r2SCAN meta-GGA run on Si3 Ti5 (space group P6_3/mcm, #193), (10-11)-oriented surface, half a plane of Ti termination above Si finished: surface energy = 2.36 J m⁻²
r2SCAN meta-GGA run on Mo3 Si4 Y2 (space group P2_1/c, #14), (100)-oriented surface, Si termination above Y finished: surface energy = 1.62 J m⁻²
r2SCAN meta-GGA run on Ba3 O9 Sc4 (space group R-3, #148), (02-27)-oriented surface, Ba (out of Ba3Sc4O7) termination above O, Ba2Sc4O7 (out of Ba3Sc4O7) and O finished: surface energy = 1.06 J m⁻²
r2SCAN meta-GGA run on NbO2 (space group P21/c), (100) surface, ending in O over Nb finished: surface energy = 1.22 J m⁻²
r2SCAN meta-GGA run on Cu1 In1 O3 S1 Sr2 (space group P4/nmm, #129), (102)-oriented surface, O termination above In, SrO and Cu finished: surface energy = 0.73 J m⁻²
r2SCAN+rVV10 run on As2 Bi4 Se3 (space group P-3m1, #164), (0001)-oriented surface, Se termination above Bi finished: surface energy = 0.16 J m⁻²
r2SCAN meta-GGA run on Fe2 Ge2 La1 (space group I4/mmm, #139), (101)-oriented surface, half a plane of La termination above Fe finished: surface energy = 1.39 J m⁻²
r2SCAN+rVV10 run on HgCdSe2 (space group I-42d), (110) surface, ending in HgCdSe2 over HgCdSe2 finished: surface energy = 0.38 J m⁻²
r2SCAN meta-GGA run on Mg4 N4 V1 (space group P-1, #2), (001)-oriented surface, half a plane of Mg termination above N finished: surface energy = 1.27 J m⁻²
r2SCAN meta-GGA run on Ca2 Lu1 O6 Ru1 (space group P2_1/c, #14), (10-1)-oriented surface, O termination above O, O and Ca finished: surface energy = 1.43 J m⁻²
r2SCAN meta-GGA run on Ca3 N3 V1 (space group Cmcm, #63), (010)-oriented surface, 3 Ca termination above 3 N finished: surface energy = 0.79 J m⁻²
r2SCAN meta-GGA run on Eu1 Si1 Zn1 (space group P6_3/mmc, #194), (0001)-oriented surface, half a plane of Eu termination above ZnSi finished: surface energy = 1.15 J m⁻²
r2SCAN meta-GGA run on Cs1 O6 U1 V1 (space group P2_1/c, #14), (100)-oriented surface, Cs termination above O finished: surface energy = 0.24 J m⁻²
r2SCAN meta-GGA run on O2 Si1 (space group C2/m, #12), (130)-oriented surface, O termination above Si finished: surface energy = 0.85 J m⁻²; vs lab value: O2 Si1 (phase not stated): mean surface energy = 0.307 J/m² (silica)
r2SCAN meta-GGA run on Ni2 P2 Zr1 (space group I4/mmm, #139), (103)-oriented surface, Ni termination above P finished: surface energy = 0.86 J m⁻²
r2SCAN meta-GGA run on Ag6 F12 Mn1 (space group R-3, #148), (11-20)-oriented surface, AgF termination above AgF and F finished: surface energy = 0.30 J m⁻²
r2SCAN meta-GGA run on Gd1 O1 Sn1 (space group P4/nmm, #129), (100)-oriented surface, half a plane of Gd1 O1 Sn1 termination above Gd1 O1 Sn1 finished: surface energy = 0.94 J m⁻²
r2SCAN meta-GGA run on Sr3 Tl5 (space group Cmcm, #63), (111)-oriented surface, Sr termination above Sr and 2 Tl finished: surface energy = 0.49 J m⁻²
r2SCAN meta-GGA run on Al8 Ni6 Zn1 (space group R-3, #148), (11-26)-oriented surface, Al8 Ni6 Zn1 termination above Al8 Ni6 Zn1 finished: surface energy = 1.98 J m⁻²
r2SCAN meta-GGA run on ordered AlAs0.5P0.5 (space group P-4m2, #115), (112)-oriented surface, Al2AsP termination above Al2AsP finished: surface energy = 0.94 J m⁻²
r2SCAN meta-GGA run on Co1 In1 Sc2 (space group P4/mmm, #123), (102)-oriented surface, Sc termination above CoIn finished: surface energy = 1.37 J m⁻²
r2SCAN meta-GGA run on PdAuIn2 (space group P-3m1), (10-10) surface, ending in In over PdAu finished: surface energy = 0.75 J m⁻²
r2SCAN meta-GGA run on CaCu5-type YbNi5, (10-11)-oriented surface, half a plane of Ni termination above Ni and YbNi2 finished: surface energy = 2.17 J m⁻²
r2SCAN+U run on cubic double perovskite Sr2CrNbO6, (110)-oriented surface, half a plane of O termination above Sr2CrNbO2 finished: surface energy = 1.56 J m⁻²
r2SCAN meta-GGA run on half-Heusler ZrRhBi, (100)-oriented surface, half a plane of Rh termination above ZrBi finished: surface energy = 1.53 J m⁻²
r2SCAN meta-GGA run on Co1 Ni3 Si4 (space group P2_1/m, #11), (012)-oriented surface, 4 Si termination above CoNi3 finished: surface energy = 1.83 J m⁻²
r2SCAN meta-GGA run on MgSiAsP (space group Cc), (010) surface, ending in As over Mg finished: surface energy = 0.82 J m⁻²
r2SCAN meta-GGA run on C1 O1 Zr2 (space group C2/c, #15), (010)-oriented surface, O (out of C1 O1 Zr2) termination above Zr2C (out of C1 O1 Zr2) and C1 O1 Zr2 finished: surface energy = 2.30 J m⁻²
r2SCAN meta-GGA run on Fe1 P1 Ti1 (space group Pnma, #62), (210)-oriented surface, P termination above Ti finished: surface energy = 1.71 J m⁻²
r2SCAN meta-GGA run on Ga3 Hf3 Nb2 (space group P6_3/mcm, #193), (10-10)-oriented surface, Ga termination above Nb finished: surface energy = 2.11 J m⁻²
r2SCAN meta-GGA run on stannite Cu2CdSnSe4 (space group I-42m), (001) surface, ending in half a plane of Cu over 2 Se finished: surface energy = 0.27 J m⁻²
r2SCAN meta-GGA run on HfO2 (space group P42/nmc), (100) surface, ending in half a plane of HfO2 over HfO2 finished: surface energy = 1.48 J m⁻²